Q: What does rev-vdW-DF2 give for the reaction Ti(N(CH3)2)2* → Ti(CH3NCH2)(N(CH3)2)* + H* on Si/Ti-terminated C54-TiSi2(131) (axes a < b < c)?
A: The length of the breaking C-H bond in the transition state is 1.77 angstrom, the magnitude of the TS imaginary frequency with the slab atoms held fixed is 170 cm-1, the transition-state net Bader charge of the adsorbate is -0.21 e and the ΔZPE‡ (forward) is -0.13 eV.

Task: estimate the rev-vdW-DF2 result for B2 ruthenium monosilicide.
Answer: top of the phonon spectrum, neglecting LO/TO splitting 460 cm-1, zero-point vibrational energy 0.044 eV atom⁻¹ and vibrational contribution to the molar entropy at 298 K, per mole of formula units 48.9 J/(mol K)

Task: estimate the DLPNO-CCSD(T)/CBS//B3LYP-D4 plus ωB97M-V/SMD solvation with no outer waters and a literature proton hydration energy result for the reaction [WOF4(H2O)](aq) ⇌ [WOF4(OH)]⁻(aq) + H⁺(aq) (remark: the same calculation in ωB97M-V/SMD missed its lab check; the method's mean absolute error on like measurements is 4.4 log units).
Answer: acid ionization constant (pK_a) at 25 °C -3.2

Q: What does HSE06 on r2SCAN+rVV10 geometries give for wz-ZnO with a cation-site Ca concentration of 33.3% (zero stress, single Zn32Ca16O48 SQS, homogeneous polarization switching via the nonpolar h-BN-like phase)?
A: The computed band gap Eg (at the transition state) is 3.24 eV.

Q: What does ωB97M-V//ωB97X-D3(BJ) give for the gas-phase dissociation AlCl2(NEtMe)⁺ → AlCl(NEtMe) + Cl⁺ (remark: not checked against measurements)?
A: The dissociation energy at 0 K is 9.92 eV.

Task: estimate the LDA result for a 5-layer stack of BN in Ab Bc Ab Ca Ac stacking (stacking notation starts at the bottom, capitals mark anions) (remark: not checked against measurements).
Answer: mean electrostatic potential at the atomic positions in layer 2 referenced to that in layer 1 (bottom layer counted first) 157.6 mV, mean electrostatic potential at the atomic positions in layer 3 referenced to that in layer 2 (bottom layer counted first) -141.6 mV, mean electrostatic potential at the atomic positions in layer 4 referenced to that in layer 3 (bottom layer counted first) -145.5 mV and mean electrostatic potential at the atomic positions in layer 5 referenced to that in layer 4 (bottom layer counted first) -19.6 mV

Q: What does r2SCAN give for the (11-27)[1-100] symmetric tilt grain boundary in hcp Ti (remark: a lower structure may exist; may depend on the cell's size)?
A: The min. Ti-Ti interatomic distance, d_min is 2.49 angstrom.

Task: estimate the RPBE//rev-vdW-DF2 result for WBr5* dissociation to WBr4* + Br* at the (110) surface of tungsten (remark: this method puts whole depositions too far uphill).
Answer: ΔrE for separately adsorbed species -1.01 eV

Q: What does r2SCAN+rVV10 give for the 5-cation-layer free-standing (0001) slab of hexagonal wurtzite AlN (P63mc) (bare, faces named by its polarization as cut) (remark: not checked against measurements; the film left that phase as it relaxed, and what it became depends on the search)?
A: The surface excess energy per unit area relative to the parent crystal, averaged over both sides is 2.894 J m-2, the energy above the bulk wurtzite phase (P63mc) is 601.9 meV per cation and the E_vac(P+ face) − E_vac(P− face) is -0.04 eV.

Q: What does HSE06 on r2SCAN+rVV10 geometries give for perovskite SrTiO3:In,Nb (1 In_Ti + 1 Nb_Ti per 4 f.u.) (most stable arrangement identified, P1 cell fully relaxed at 0 GPa) (remark: not checked against measurements)?
A: The computed band gap Eg is 3.91 eV.

Task: estimate the HSE06 result for N2 on Te's site in free-standing monolayer 2H-MoTe2 (remark: may be a broken-symmetry spin state; such sites, shapes and spins missed their lab check).
Answer: net spin magnetic moment (q = -1) 1 Bohr magnetons

Q: What does rev-vdW-DF2 give for the surface reaction CH3CH(ads) + O(ads) → CH2CH(ads) + OH(ads) on Ru(10-15) (remark: not checked against measurements)?
A: The ΔrE for separately adsorbed species is 0.01 eV.

Q: What does HISS give for Cl at an interstitial site in amorphous In-Ga oxide (In:Ga = 1:2 at. ratio) (EF = E_CBM, with respect to ½Cl2, site geometry at charge -1: chloride ion, d(Cl–Ga) = 2.27 and 2.61 Å) (remark: a learned potential made the glass; not checked against measurements; one site in one model)?
A: The energy required to form the defect in charge state -1 is -1.04 eV.

Q: What does r2SCAN-D4/SMD//B3LYP-D4 give for germanium Ge-Ge bond oxidation (aqueous, oxidizer H2O2, cluster model GeH2(GeH3)-GeH3) (microsolvated by 3 additional waters, 1 mol/L etchant, concerted oxidation) (remark: this method missed its lab check)?
A: The relative Gibbs energy of the pre-reactive complex (25 °C, separated reactants as zero) is 28.3 kJ/mol, the Gibbs energy of the transition state relative to the separated reactants (2 Ge-O bonds form, Ge-Ge breaks, O-O breaks and 4 H transfers, 25 °C) is 108.3 kJ/mol and the ΔG of the product complex vs. separated reactants (25 °C) is -318.5 kJ/mol.

Q: What does B3LYP-D4/C-PCM give for the second transition state in the aqueous oxidation of the Si-Si bond of SiH(SiH3)(OH)-SiH3 (a cluster model of silicon) by peracetic acid (3 further explicit waters, etchant at 1 mol/L, multistep oxidation; at this point: Si-O forms, Si-Si breaks and O-O breaks)?
A: The Si-Si bond distance (bond to the leaving group) is 2.421 angstrom and the unsigned wavenumber of the imaginary mode is 404 cm-1.

Q: What does ωB97M-V//ωB97X-D3(BJ) give for the gas-phase ion-pair dissociation e⁻ + C6F6 → C6F5⁺ + F⁻ + e⁻ (parent molecule: hexafluorobenzene) (remark: not checked against measurements; a ground state's spin is unsure; spin-contaminated)?
A: The thermochemical onset at 0 K is 11.60 eV.